Calculated properties

| Compound | Symmetry | Theory | Remark | ScHfIr2–ScZrIr2 mixing energy (P4/mmm endmembers as reference) [meV/atom] |
|---|---|---|---|---|
| Sc3Hf2ZrIr6 | Cmmm | optB88-vdW | doubtful: it includes the strain energy of another functional's geometry | 1.558 |